- Ag2Se (Pnma): r2SCAN energy above hull 9 meV/atom, cohesive energy 2.88 eV/atom, density 8.00 g/cm³; vs measured: Ag2Se (P212121): cohesive energy 2.91 eV per atom (heats of formation), density 8 g/cm³
- BaGeB2S6 (P1): r2SCAN static permittivity 10.4
- intermetallic SmPtAl (Pnma): r2SCAN superconducting temperature at other mu star without 4f moments (0.10) 1.9 K, superconducting temperature at other mu star without 4f moments (0.16) 0.70 K
- spinel cadmium chromium sulfide (Fd3̄m), at a temperature of 300 K: r2SCAN frequency below which heat is carried in 100 nm grains (50%) 91 cm-1, frequency below which heat is carried in 100 nm grains (90%) 201 cm-1